{"compound": "uncovered (100) face of copper", "system": "surface Cu atom (bonded to 8 Cu, and to Si of the adsorbate; level with the adsorbate-free surface's top heavy atom) beside reacted SiCl4 (split into Cl3Si (on Cu) and Cl (on Cu)), surface coverage 0.99 nm⁻²", "method": "r2SCAN ΔSCF on r2SCAN+rVV10 geometries", "remark": "its lab check passed, but had no case like this; other products may be lower", "E_B(Cu 2p3/2) (E_F = 0, calibrated to one experimental line) [eV]": 933.15, "Cu 2p3/2 CLS relative to the substrate component [eV]": 0.34, "initial-state component of the Cu 2p3/2 binding energy shift with respect to the substrate line [eV]": 0.46, "relaxation contribution to the Cu 2p3/2 chemical shift with respect to the substrate peak [eV]": -0.12}